DFT-r2SCAN predicts that RbAgO [I4/mmm] (remark: doubtful) has a hole effective mass mh* harmonically averaged over directions of 4.132 m₀. DFT-PBEsol predicts that Zr2TiGeO8 [Cm] (-3.6% biaxial (010) strain at constant perpendicular cell length) (remark: doubtful) has a hole effective mass mh* harmonically averaged over directions of 1.546 m₀. PBEsol+D3 gives SnGe2SiO8 [C2/m] ((001) plane strained biaxially by -0.5%) a hole effective mass mh* harmonically averaged over directions of 1.361 m₀. revPBE+D3(BJ) predicts that AlB3N4 [Imm2] (remark: doubtful) has a hole effective mass mh* harmonically averaged over directions of 1.135 m₀. DFT-PBEsol predicts that Y6ScInN8 [C2/m] (+2% biaxial (001) strain at constant perpendicular cell length) has a hole effective mass mh* harmonically averaged over directions of 0.515 m₀, an E_strained − E_unstrained of 13.70 meV atom⁻¹ and an average in-plane normal stress (+ tensile, − compressive) of 7.854 GPa. mBJ gives α-Sr3P2O8 [R-3m] ((0001) plane strained biaxially by -0.8%) a hole effective mass mh* harmonically averaged over directions of 2.333 m₀. Experimentally, unstrained CdTe (zincblende, F-43m) has a hole mass of 0.66 m_e. DFT (LDA) predicts that hexagonal cadmium telluride [P6_3mc] (+1% [1-100] uniaxial strain) has a hole effective mass mh* harmonically averaged over directions of 0.152 m₀, an E_strained − E_unstrained of 0.440 meV atom⁻¹ and an axial stress under uniaxial loading (tensile positive) of 0.427 GPa. DFT-PBE gives Sn3SO6 [Cmcm] (under 2 GPa pressure) (remark: doubtful) a hole effective mass mh* harmonically averaged over directions of 4.348 m₀.